Computed values

Formula  Space group  System  Functional  Remark  Result
cubic beryllium cadmium sulfide (BeCd3S4)  P-43m  Bi_{S} center, 1 in 16  PET-OMat-S (machine-learned potential)  -  substitution energy E_sub 3.17 eV
InAlTe3  R3m  Ge substituting for Al, 1 in 7  r2SCAN+SOC  doubtful: it includes the strain energy of another functional's geometry  substitution energy E_sub 0.49 eV
tetragonal platinum germanide (Pt3Ge)  I4/mcm  -  HSE12s  -  density of electronic states g(E) within roughly 0.4 eV on either side of the Fermi level 0.241 states/eV per atom
tetragonal CaSr2BaSb2O  I4mm  -  r2SCAN  -  electron effective mass 0.25 m_0
IrNi3Cu2  P-3m1  -  HSE06  doubtful  atomic volume 12.3 A^3/atom
GaAl3N2P2  Cm  S substituting for N (next to 3 Al and 1 Ga), 1 in 8  HSE06  doubtful: it includes the strain energy of another functional's geometry  substitution energy E_sub 0.13 eV
monoclinic BiLa4As2Te  P2/m  neutral V_{As} center (site 1 of 2), 32-atom cell, from the pure elements  PET-OMAD-S (machine-learned potential)  -  E_form 2.91 eV
VReCoPt  P2/m  -  PBEsol  doubtful: it relaxed to a cell whose proportions differ from the given one's by over 8%  bulk modulus K 306 GPa
rhombohedral lithium copper chloride (Li3CuCl4)  R3m  neutral V_{Cl} center (site 3 of 4), 32-atom cell, from the pure elements  r2SCAN  -  E_form 5.04 eV
tetragonal intermetallic CrNi9Cu2  P4/mmm  neutral Ni_{Cr} center, 48-atom cell  BEEF-vdW  -  density of electronic states g(E) within roughly 0.4 eV on either side of the Fermi level 1.394 states/eV per atom; spin polarization P close to the Fermi level -26.97 %; largest atomic spin magnetic moment 1.782 μB
trigonal lithium manganese oxide (Li14Mn2O9)  P-3  -  r2SCAN  -  largest atomic spin magnetic moment 3.974 μB
Ni2In3  P-3m1  Na substituting for Ni, 1 in 12  r2SCAN  -  substitution energy E_sub 1.57 eV
Ti4Ga2CN  P-3m1  Pb substituting for Ti (next to 3 C), 1 in 16  LDA  -  density of electronic states g(E) within roughly 0.4 eV on either side of the Fermi level 0.432 states/eV per atom
TiTaNb2C3  R3m  neutral C vacancy (site 3 of 3), 28-atom cell, from the pure elements  r2SCAN  -  E_form 0.71 eV
tetragonal intermetallic MgCu2Zn4  I4/mmm  (101) face, 7.7 Å film  HSE12s  doubtful: it includes the strain energy of another functional's geometry  specific surface energy 1.07 J/m2
monoclinic molybdenum rhenium selenide (MoReSe4)  Cm  -  r2SCAN  -  density of electronic states g(E) within roughly 0.2 eV on either side of the Fermi level 0.449 states/eV per atom
YbCu2Si2  I4/mmm  (100) surface, 5.9 Å film  HSE06  -  density of electronic states g(E) within roughly 0.2 eV on either side of the Fermi level 0.303 states/eV per atom
IrCoCuAl  -  (110) film, about 8 Å thick, with Ru for the outermost Al  PBEsol  -  density of electronic states g(E) within roughly 0.2 eV on either side of the Fermi level 1.159 states/eV per atom; spin polarization P close to the Fermi level -20.62 %; largest atomic spin magnetic moment 1.473 μB
intermetallic Fe4Co3  -  slab cut parallel to the (001) plane, about 10 Å thick ({100} on the underlying cubic axes), with Ru for the outermost Fe  PBEsol+SOC  -  density of electronic states g(E) within roughly 0.2 eV on either side of the Fermi level 1.452 states/eV per atom; largest atomic spin magnetic moment 2.720 μB; largest magnitude of the atomic orbital moment μL 0.062 μB
alpha-Cr  -  Pb_{Cr} center, 1 in 32  r2SCAN  -  density of electronic states g(E) within roughly 0.4 eV on either side of the Fermi level 0.667 states/eV per atom
Ge5Si  P31m  Al substituting for Si, 1 in 6  MACE-MPA-0 (machine-learned potential)  -  substitution energy E_sub 0.13 eV
KHgSe  C2/m  (001) surface, 7.2 Å film  HSE06@PBE  -  CBM depth below vacuum 2.20 eV
TaV2Mn3  P4/mmm  neutral Mn-on-V antisite, 24-atom cell  PBEsol  -  density of electronic states g(E) within roughly 0.4 eV on either side of the Fermi level 0.661 states/eV per atom; spin polarization P close to the Fermi level 18.35 %; cell spin magnetic moment 1.639 μB; largest atomic spin magnetic moment 1.774 μB
tetragonal BiSO  I4/mmm  (100) face, 7.8 Å film  r2SCAN  -  CBM depth below vacuum 3.52 eV
rock-salt SrS  Fm-3m  (110) surface, 4.2 Å film  HSE06+BSE  -  binding energy of the lowest Q = 0 exciton 1.395 eV; E_opt (first bright exciton) 2.169 eV
In4Ga2P3As3  Pm  Si substituting for Ga (next to 1 As and 3 P), 1 in 4  PBEsol  -  substitution energy E_sub 1.08 eV
monoclinic yttrium silver lead sulfide (YAgPb2S4)  P2/m  -  r2SCAN  -  Voigt–Reuss–Hill shear modulus 27.43 GPa; Hill-averaged Young's modulus 72.29 GPa; Voigt-Reuss-Hill Poisson ratio ν_VRH 0.318; isotropic aggregate VP 4.002 km/s; transverse acoustic velocity vT in polycrystalline form 2.069 km/s; Debye temperature (elastic) 239.2 K
monoclinic KCs2HSe2O8  C2/m  -  AM05  -  electron effective mass 0.57 m_0
YAlC  Cmcm  (110) surface, 9.7 Å film  HSE06  -  WF 3.16 eV
4H-NbSe2  P-6m2  W_{Nb} center (site 3 of 3), 1 in 12  HSE06+D3(BJ)  -  substitution energy E_sub 1.13 eV
tetragonal intermetallic Mn2FeAl3  P4/mmm  Ga_{Al} center (13-fold site), 1 in 12  PBEsol+DMFT  -  maximum long-time d-shell magnetic moment in the paramagnetic phase 2.630 μB; instantaneous d-shell moment (maximum over sites) 3.019 μB
tetragonal cesium nickel chloride (Cs2NiCl5)  I4mm  (100) face, 14.4 Å film  HSE06  -  specific surface energy 0.11 J/m2